DFT results

| Crystal | Case | Method | Average bond length for the stretching mode [Å] |
|---|---|---|---|
| α-cristobalite SiO₂(101) with a single-silanol density of 4.9 nm⁻² | band of the O-H stretch of OH bonded to Hf and Si (one mode per cell) at the reacting site before the step Hf-O-H* + HfCl4 → Hf-O-HfCl3* + HCl (earlier: HfCl4 binds at O-H and loses Cl as HCl, then H2O replaces the grafted group's Cl with OH, releasing HCl (three times)), lateral cell size 1.6 nm² | rev-vdW-DF2 | 0.979 |